Computed values

orthorhombic La₂MgSi₃ in Fmmm was studied in r²SCAN, where its volume equals 23 A^3/atom.
monoclinic Au₂ScO₄ in C2/c was studied in HSE06, where its calculated band gap Eg equals 1.8 eV.